Calculated properties

PBE+D3 predicts that a tin substitutional on indium (SnIn) in alpha-CuInSe2 (substitution level 1/8) (remark: doubtful: it includes the strain energy of another functional's geometry) has a substitution energy of 1.06 eV. SevenNet-l3i5 (machine-learned potential) predicts that Zn substituting for Al in V2AlC MAX phase (space group P63/mmc) (1 in 8) has a substitution energy of 0.20 eV. PET-OMat-S (machine-learned potential) predicts that Sb substituting for Ge in Ti4Si3Ge (space group Fmmm) (1 in 4) has a substitution energy of 0.86 eV. r2SCAN predicts that a silver substitutional on nickel (AgNi) (9-fold site) in Ni2Al5 (space group P63/mmc) (substitution level 1/8) has a substitution energy of 2.71 eV. PBE gives a fluorine substitutional on oxygen (FO) (site 2 of 2) in GeSiO4 (space group C2221) (substitution level 1/16) a substitution energy of 0.92 eV. PBEsol gives an antimony substitutional on silicon (SbSi) (next to 2 Ge, 3 Si and 5 W) in W3Ge2Si4 (space group C2/m) (substitution level 1/12) (remark: doubtful: it includes the strain energy of another functional's geometry) a substitution energy of 2.73 eV. PET-OMat-S (machine-learned potential) predicts that Br substituting for S (site 2 of 6) in TaMo3S6Se2 (space group Pm) (1 in 12) (remark: doubtful: it includes the strain energy of another functional's geometry) has a substitution energy of 0.17 eV. PBE gives a nitrogen substitutional on oxygen (NO) (site 1 of 8) in Zn2InAl3O8 (space group P1) (substitution level 1/16) (remark: doubtful: it includes the strain energy of another functional's geometry) a substitution energy of 4.78 eV. PW91 gives Sb substituting for Ge in A15 Nb3Ge (space group Pm-3n) (1 in 8) (remark: doubtful: it includes the strain energy of another functional's geometry) a substitution energy of 0.05 eV. r2SCAN predicts that a germanium substitutional on arsenic (GeAs) in Th4AsP3 (space group Im-3m) (substitution level 1/4) has a substitution energy of 1.54 eV. r2SCAN+D3(BJ) gives a nitrogen substitutional on oxygen (NO) (site 3 of 3) in beta-Ga2O3 (substitution level 1/18) a substitution energy of 4.62 eV. PBEsol predicts that an oxygen substitutional on phosphorus (OP) in InGaP2 (space group R-3m) (substitution level 1/14) (remark: doubtful: it includes the strain energy of another functional's geometry) has a substitution energy of -2.27 eV. PET-OMAD-S (machine-learned potential) predicts that a tantalum substitutional on tungsten (TaW) in NbWSe2Te2 (space group P-6m2) (substitution level 1/4) (remark: doubtful: it includes the strain energy of another functional's geometry) has a substitution energy of -0.66 eV. PBEsol gives an iron substitutional on zinc (FeZn) (site 2 of 4) in MgZn2O3 (space group P3m1) (substitution level 1/12) a substitution energy of 1.43 eV. PET-OMAD-S (machine-learned potential) predicts that a molybdenum substitutional on vanadium (Mo(V)) in TaVC (space group P-3m1) (substitution level 1/8) has a substitution energy of 0.31 eV. rVV10 predicts that Br substituting for S (site 3 of 3) in Hf3Zr2S3Se7 (space group P3m1) (1 in 9) has a substitution energy of 0.36 eV. r2SCAN predicts that a copper substitutional on nickel (CuNi) in Co3NiSi8 (space group Pm-3m) (substitution level 1/4) (remark: doubtful: it includes the strain energy of another functional's geometry) has a substitution energy of 1.38 eV. PET-OMAD-S (machine-learned potential) predicts that a cadmium substitutional on indium (CdIn) (site 2 of 3) in In3GaP2As2 (space group P1) (substitution level 1/12) has a substitution energy of 0.68 eV. PBEsol gives a selenium substitutional on phosphorus (SeP) (next to 1 B) in GaB2P3 (space group P3m1) (substitution level 1/12) a substitution energy of 0.84 eV. PET-MAD-S 1.6 (machine-learned potential) gives an aluminum substitutional on gallium (AlGa) (5-fold site) in YPtGa3 (space group I-4m2) (substitution level 1/15) a substitution energy of -0.05 eV. LDA predicts that Se substituting for F in H4PF (space group P63mc) (1 in 6) (remark: doubtful: it includes the strain energy of another functional's geometry) has a substitution energy of 5.27 eV. MACE-MPA-0+D3(BJ) (machine-learned potential) predicts that a germanium substitutional on antimony (GeSb) (next to 2 S, 1 Se and 3 Te) in Sb2SeSTe (space group P2/m) (substitution level 1/16) has a substitution energy of 0.06 eV. LDA predicts that a mercury substitutional on gallium (HgGa) (site 3 of 5) in Ga5AlP4As2 (space group P3m1) (substitution level 1/15) (remark: doubtful) has a substitution energy of 1.27 eV. PBE predicts that Cs substituting for K in KNaMg2F6 (space group P4/mmm) (1 in 4) (remark: doubtful: it includes the strain energy of another functional's geometry) has a substitution energy of 0.73 eV.